Simulation summary

We ran DFT-r2SCAN on Au2InAl2 in No. 194 and found that its resistivity times mean free path along worst axis is 14.3 ×10⁻¹⁶ Ω m². We ran r2SCAN+U shifted to the HSE06 gap on beta-Mn2V2O7 and found that its refractive index at 589 nm (perpendicular to the bc plane) is 2.49, its refractive index at 589 nm (along b) is 2.84 and its refractive index at 589 nm (along c) is 2.92. We ran DFT-r2SCAN on Ba3Ir3In in No. 63 and found that its volume is 27.9 Å³ per atom. We ran DFT-r2SCAN on Zn3WN4 in Pmn21 and found that its bulk modulus is 162 GPa. We ran DFT-r2SCAN on Ti8Ni3Pd in No. 123 and found that its bulk modulus is 152 GPa. When kermesite (Sb2OS2) in No. 2 is calculated with r2SCAN + spin-orbit coupling, the valence spin splitting is 0.00 meV, the valence spin splitting coefficient α is 0.00 eV Å, the conduction spin splitting is 0.00 meV and the conduction spin splitting coefficient α is 0.00 eV Å. When V4GaAsN2 in P-6m2 is calculated with DFT-r2SCAN, the mean Bader basin volume (V) is 9.2 Å³, the mean Bader basin volume (Ga) is 19.1 Å³, the mean Bader basin volume (As) is 18.3 Å³ and the mean Bader basin volume (N) is 10.1 Å³. When Pu3SnH in No. 221 is calculated with DFT-r2SCAN, the electrons per atom (filled shells, Pu 6d) is 2.1, the band centre from the Fermi level (filled shells, Pu 6d) is -2.62 eV, the electrons per atom (filled shells, Pu 5f) is 5.5, the band centre from the Fermi level (filled shells, Pu 5f) is -1.19 eV, the electrons per atom (filled shells, Sn 5s) is 1.1 and the band centre from the Fermi level (filled shells, Sn 5s) is -7.46 eV. When CaMgNbO4F in No. 15 is calculated with DFT-r2SCAN, the field gradient Vzz (Ca) is 4.89 ×10²¹ V/m², the field gradient's asymmetry (Ca) is 0.36, the quadrupole coupling size (Ca) is 4.82 MHz, the highest NQR line (Ca) is 1.02 MHz, the field gradient Vzz (Mg) is -0.85 ×10²¹ V/m² and the field gradient's asymmetry (Mg) is 0.55. When SrGa2Br8 in No. 12 is calculated with r2SCAN+rVV10 shifted to the HSE06 gap, the refractive index at 589 nm (along b) is 1.83, the refractive index at 589 nm (at 33° from c) is 1.85 and the refractive index at 589 nm (at 19° from a) is 1.89. When Rb3PbF6 in No. 14 is calculated with DFT-r2SCAN, the energy above hull is 46 meV/atom, the cohesive energy is 3.72 eV/atom, the density is 4.49 g/cm³ and the formation energy with spin-orbit coupling is -2.650 eV/atom. When CuFeO3 in No. 148 is calculated with r2SCAN+U, the mean electron mass is 2.20 electron masses. We ran DFT-r2SCAN on Rb2Ni3S4 in No. 69 and found that its mean electron mass is 1.30 electron masses. We ran r2SCAN shifted to the HSE06 gap on BaSiH6 in R-3m and found that its refractive index at 589 nm (across c) is 2.06 and its refractive index at 589 nm (along c) is 2.07. We ran r2SCAN+U+rVV10 on TiBr2 in No. 164 and found that its elastic constant (C11) is 50.5 GPa, its elastic constant (C12) is 14.2 GPa, its elastic constant (C13) is 9.6 GPa, its elastic constant (C33) is 24.9 GPa, its elastic constant (C44) is 6.8 GPa and its elastic constant (C14) is -3.0 GPa. We ran DFT-r2SCAN on BaGeO3 in P212121 and found that its field gradient Vzz (Ba) is 9.04 ×10²¹ V/m², its field gradient's asymmetry (Ba) is 0.89, its quadrupole coupling size (Ba) is 51.6 MHz, its highest NQR line (Ba) is 29.0 MHz, its field gradient Vzz (Ge) is -11.9 ×10²¹ V/m² and its field gradient's asymmetry (Ge) is 0.83. We ran DFT-r2SCAN on Ca3AgGa3Si2 in No. 189 and found that its electrons per atom (filled shells, Ag 4d) is 9.7, its band centre from the Fermi level (filled shells, Ag 4d) is -5.42 eV, its electrons per atom (filled shells, Ga 4s) is 1.3, its band centre from the Fermi level (filled shells, Ga 4s) is -6.36 eV, its electrons per atom (filled shells, Ga 4p) is 2.5 and its band centre from the Fermi level (filled shells, Ga 4p) is -3.03 eV. We ran r2SCAN+U on AgCuPtO4 in No. 74 and found that its mean Bader charge (Ag) is 0.82 e, its mean Bader charge (Cu) is 1.20 e, its mean Bader charge (Pt) is 1.69 e and its mean Bader charge (O) is -0.93 e. We ran DFT-r2SCAN on LaNiZn in No. 12 and found that its interband ε2 (0.5 eV) is 67, its interband ε2 (0.75 eV) is 49, its interband ε2 (1 eV) is 37, its interband ε2 (1.25 eV) is 31, its interband ε2 (1.5 eV) is 26 and its interband ε2 (2 eV) is 17. We ran DFT-r2SCAN on VCoP2 in No. 26 and found that its states at the Fermi level is 0.30 per eV per atom. When Y3Co2Zn4 in No. 12 is calculated with DFT-r2SCAN, the nearest neighbours (Co–Zn) is 2.45 Å, the nearest neighbours (Zn–Zn) is 2.48 Å and the nearest neighbours (Y–Co) is 3.00 Å. When C4H8Cl2O in C2/c is calculated with r2SCAN+rVV10, the energy of formation is -0.34 eV per atom. When BOS in No. 1 is calculated with r2SCAN+rVV10, the electron density of states mass is 5.5 m_e, the effective density of conduction states at 300 K is 3.3e+20 per cm³, the distance to the next conduction band is 2.61 eV, the hole mass is 0.86 m_e, the hole density of states mass is 0.93 m_e and the effective density of valence states at 300 K is 2.2e+19 per cm³. When LiTlCl4 in No. 12 is calculated with r2SCAN+rVV10, the elastic constant (C11) is 23.9 GPa, the elastic constant (C12) is 9.4 GPa, the elastic constant (C13) is 14.0 GPa, the elastic constant (C22) is 45.8 GPa, the elastic constant (C23) is 15.5 GPa and the elastic constant (C33) is 34.8 GPa.